Computed values

Sr2NiSiO5 in No. 123 by r2SCAN → shear modulus 110 GPa, Young's modulus E 273 GPa
SrMo2O7 in No. 67 by r2SCAN → shear modulus 15.3 GPa, Young's modulus E 37 GPa
strontianite (SrCO3) by r2SCAN → shear modulus 33 GPa, Young's modulus E 85 GPa; vs expt.: shear modulus = 32 GPa (strontianite (aragonite type), single crystal, 298 K, aggregate from single-crystal stiffnesses, Brillouin spectroscopy)
Lu3PS3 in No. 47 by r2SCAN → shear modulus 48 GPa, Young's modulus E 118 GPa
TlCdI3 in No. 62 by r2SCAN → shear modulus 8 GPa, Young's modulus E 21 GPa
BaPt3Al4 in No. 123 by r2SCAN → shear modulus 31 GPa, Young's modulus E 83 GPa
NaGaTe2 in No. 140 by r2SCAN+rVV10 → shear modulus 10 GPa, Young's modulus E 28 GPa
Cs3AgPt2Te4 in No. 12 by r2SCAN → shear modulus 9 GPa, Young's modulus E 25 GPa
CrVTcO6 in No. 102 by r2SCAN+U → shear modulus 115 GPa, Young's modulus E 298 GPa
Li2MoO4 in No. 7, NM calculation by r2SCAN → shear modulus 17 GPa, Young's modulus E 44 GPa
GdPS in Pnma by r2SCAN → shear modulus 60 GPa, Young's modulus E 148 GPa
Au2In in No. 62, NM calculation by r2SCAN → shear modulus 23 GPa, Young's modulus E 62 GPa
TlVCl3 in No. 221 by r2SCAN+U → shear modulus 23 GPa, Young's modulus E 58 GPa
α-BeSO4 by r2SCAN+rVV10 → shear modulus 38 GPa, Young's modulus E 87 GPa
LuFeNi2B2 in No. 65 by r2SCAN → shear modulus 134.1 GPa, Young's modulus E 331 GPa
Tl2PbO2 in Cmcm by r2SCAN+rVV10 → shear modulus 13 GPa, Young's modulus E 33 GPa